Q: What does HSE06+D3 give for NbScF₇ (P2₁, no. 4) (remark: the magnetic order is undecided)?
A: The largest atomic moment is 0.53 μB, the magnetisation is 0.10 T and the lead of parallel spins over the best other order is 0.0 meV per magnetic atom.

Q: What does r²SCAN+rVV10 give for EuGe2-type strontium digermanide?
A: The density is 5.16 g/cm³, the energy above competing phases is -51 meV/atom, the cohesive energy is 3.95 eV/atom and the states at Fermi level is 0.10 per eV per atom.

Task: estimate the r²SCAN+rVV10 result for Cd2Zn5Fe2S10 (P-4).
Answer: volume 20.8 Å³/atom

As measured, BaO (Fm-3m) has a formation enthalpy of -553.5 kJ/mol.
Task: estimate the DFT-r2SCAN result for NiAs-type barium oxide.
Answer: energy of formation -2.74 eV/atom

Task: estimate the DFT-r2SCAN result for Li4Ba4BeB29 (P4mm).
Answer: density 3.76 g/cm³, energy above competing phases 60 meV/atom, cohesive energy 5.57 eV/atom and states at Fermi level 0.12 per eV per atom

Q: What does DFT-r2SCAN give for ZrSr₃O₅ (P2₁, no. 4)?
A: The volume is 16.5 Å³/atom.

Task: estimate the DFT-r2SCAN result for Al₄CON₂ (Pmn2₁, no. 31).
Answer: shear modulus 111 GPa and Young's modulus 277 GPa

Task: estimate the DFT-r2SCAN result for RhInSrO₄ (P2/c, no. 13).
Answer: theoretical least direct gap 2.16 eV

Task: estimate the r²SCAN+U result for Sr3VO5 (P4/nbm).
Answer: largest atomic moment 0.75 μB, magnetisation 0.00 T and lead of parallel spins over the best other order -11 meV per magnetic atom

Q: What does r²SCAN+rVV10 give for NbAsS5 (P-1)?
A: The density is 3.59 g/cm³, the energy above competing phases is 58 meV/atom and the cohesive energy is 4.16 eV/atom.

Task: estimate the r²SCAN+rVV10 result for Pt₃CTe (P2/m, no. 10).
Answer: volume 17.9 Å³/atom

In the lab, As2Te3 (C2/m) shows a band gap of 1.0 eV (298 K).
Q: What does DFT-HSE06 give for As2Te3 (Cmc21)?
A: The theoretical least direct gap is 1.88 eV.